Calculated properties

transition-state theory on r2SCAN+rVV10 gives the reaction SiH4(g) → SiH3* + H* (dissociative adsorption) at the two atoms of one dimer (bare Si and bare Si) on clean Si(001)-(2×1) under +3.0% biaxial strain (2.51 nm² cell) (remark: this method missed its lab check on barriers) a log10 of the rate constant of crossing the barrier in s⁻¹ (from the adsorbed state, 800 °C) of 11.3 and a log10 of the rate constant of crossing the barrier in s⁻¹ (from the adsorbed state, 1000 °C) of 11.4.
transition-state theory on rev-vdW-DF2//r2SCAN+rVV10 predicts that the reaction Ge2H6(g) → GeH3* + GeH3* (dissociative adsorption) at the two atoms of one dimer (bare Si and bare Si) on H-terminated Si0.5Ge0.5(001)-(2×1) apart from the reaction site (2.46 nm² cell) (remark: r2SCAN+rVV10 missed its lab check on barriers; a lower path may exist; one random arrangement of the alloy) has a log10 of the rate constant of crossing the barrier in s⁻¹ (from the adsorbed state, 800 °C) of 9.4 and a log10 of the rate constant of crossing the barrier in s⁻¹ (from the adsorbed state, 1000 °C) of 9.8.
transition-state theory on HSE06-D3(BJ)//r2SCAN+rVV10 gives the reaction SiH3* → SiH2* + H* (decomposition of an adsorbed fragment; the group's H moves to a surface Si atom that is two bonds from its site) at two neighbouring top atoms (Si-SiH3 and bare Si) on otherwise H-saturated 4H-SiC(0001) (0.98 nm² cell) (remark: r2SCAN+rVV10 missed its lab check on barriers) a log10 of the rate constant of crossing the barrier in s⁻¹ (1100 °C) of 11.5, a log10 of the rate constant of crossing the barrier in s⁻¹ (1350 °C) of 11.7 and a log10 of the rate constant of crossing the barrier in s⁻¹ (1600 °C) of 11.9.
transition-state theory on r2SCAN+rVV10 gives the reaction O-AlMe2* → O-Al(CH2)* + CH4 (hydrogen transfer between ligands; following O-H* + AlMe3 → O-AlMe2* + CH4; the grafted Al is bonded to one O and one OH of the surface) on α-cristobalite SiO2(101) with 4.9 single silanols per nm² (1.63 nm² cell) (remark: not checked against measurements; a lower path may exist) a log10 of the rate constant of crossing the barrier in s⁻¹ (100 °C) of -27.1, a log10 of the rate constant of crossing the barrier in s⁻¹ (200 °C) of -18.6, a log10 of the rate constant of crossing the barrier in s⁻¹ (300 °C) of -13.1 and a log10 of the rate constant of crossing the barrier in s⁻¹ (400 °C) of -9.1.
transition-state theory on RPBE//r2SCAN+rVV10 gives the etch step *AlF2 + *F → AlF3(g) (the Al is an adatom, and takes F from the terrace) on RuAl(110) surface carrying 4.0 F atoms per nm² on its terrace (1.00 nm² cell) (remark: not checked against measurements; its electronic state is in doubt; r2SCAN+rVV10's magnetism here may be an artefact; the products lie above the transition state) a log10 of the rate constant of crossing the barrier in s⁻¹ (25 °C) of 7.8, a log10 of the rate constant of crossing the barrier in s⁻¹ (250 °C) of 10.1 and a log10 of the rate constant of crossing the barrier in s⁻¹ (600 °C) of 11.2.
transition-state theory on RPBE//r2SCAN+rVV10 predicts that the etch step *NH2 + *NH → *N + NH3(g) (NH3 forming from NH2 and a neighbouring NH; once the site has reacted with 3 HCl) on pristine β-Si3N4(0001) (1.50 nm² cell) (remark: not checked against measurements; the initial surface may have a lower form; the products lie above the transition state; the surface is metastable, as it has a lower form) has a log10 of the rate constant of crossing the barrier in s⁻¹ (25 °C) of -4.0, a log10 of the rate constant of crossing the barrier in s⁻¹ (250 °C) of 3.4 and a log10 of the rate constant of crossing the barrier in s⁻¹ (600 °C) of 7.4.
transition-state theory on rev-vdW-DF2//r2SCAN+rVV10 predicts that the reaction O-H* + Hf(OtBu)4 → O-Hf(OtBu)3* + tBuOH (first ligand exchange) on hydroxylated α-Al2O3(0001), with 15.3 bridging OH per nm² (1.37 nm² cell) (remark: r2SCAN+rVV10 missed its lab check on barriers; crowded by its periodic images) has a log10 of the rate constant of crossing the barrier in s⁻¹ (from the adsorbed state, 100 °C) of 9.6, a log10 of the rate constant of crossing the barrier in s⁻¹ (from the adsorbed state, 200 °C) of 10.3, a log10 of the rate constant of crossing the barrier in s⁻¹ (from the adsorbed state, 300 °C) of 10.7 and a log10 of the rate constant of crossing the barrier in s⁻¹ (from the adsorbed state, 400 °C) of 11.0.
transition-state theory on r2SCAN+rVV10 gives the reaction WF4* → WF3* + F* (further dissociation; following WF6 → WF5* + F* and then WF5* → WF4* + F*; the grafted W is bonded to four Mo of the surface) on unpassivated Mo(110) surface (1.12 nm² cell) (remark: not checked against measurements) a log10 of the rate constant of crossing the barrier in s⁻¹ (100 °C) of 3.6, a log10 of the rate constant of crossing the barrier in s⁻¹ (200 °C) of 5.5, a log10 of the rate constant of crossing the barrier in s⁻¹ (300 °C) of 6.8 and a log10 of the rate constant of crossing the barrier in s⁻¹ (400 °C) of 7.6.
transition-state theory on RPBE//r2SCAN+rVV10 predicts that the etch step *IrO + *O → IrO2(g) (the Ir is an adatom, and takes O from the terrace) on Ir(111) with 1.0 O per nm² on its terrace (1.02 nm² cell) (remark: not checked against measurements; a higher saddle may lie on the way; the products lie above the transition state) has a log10 of the rate constant of crossing the barrier in s⁻¹ (25 °C) of -2.6, a log10 of the rate constant of crossing the barrier in s⁻¹ (250 °C) of 4.1 and a log10 of the rate constant of crossing the barrier in s⁻¹ (600 °C) of 7.6.